DFT results

We ran PBEsol on the band of the scissor of CH2 bonded to two C (mixed with the antisymmetric deformation of CH3 bonded to C; one mode per cell) at the reacting site after the step O-H* + Si(nPr)Cl3 → O-Si(nPr)Cl2* + HCl on hydroxylated (0001) surface of α-Al2O3 at a bridging OH coverage of 15.3 nm⁻² (cell area 1.4 nm²) (remark: not checked against measurements; the product may have lower forms; rough, from few k-points) and found that its integrated IR absorption intensity per cell, summed over both in-plane polarisations is 7.7 km/mol.